First-principles data

Calculations on a Cl atom (bonded to Zr; one of 4 alike) of intact adsorbed ZrCl4 on Si(100)-(2×1), with one H on each dimer atom (coverage 0.85 per nm²) with HSE06 ΔSCF on r2SCAN+rVV10 geometries (remark: its lab check passed, but had no case like this) yield an E_B(Cl 2p3/2) (adsorbate-free surface E_vac = 0, calibrated to one experimental line) of 204.26 eV.
With HSE06 ΔSCF on r2SCAN+rVV10 geometries, we obtain for a Cl atom (in Cl3Ta; bonded to Ta; accepting an H bond from O; Cl-Ta 2.37 Å) of the adsorbed product of the step O-H* + O-TaCl4* → (O)2TaCl3* + HCl (earlier: TaCl5 binds at O-H and loses Cl as HCl) on SiO₂ (amorphous, 4.1 surface OH per nm²) (surface coverage 0.69 nm⁻²) (remark: its lab check passed, but had no case like this; one small patch, and a learned potential made the glass; the surface is metastable, as it has a lower form; the product may have lower forms) an E_B(Cl 2p3/2) (adsorbate-free surface E_vac = 0, calibrated to one experimental line) of 204.92 eV.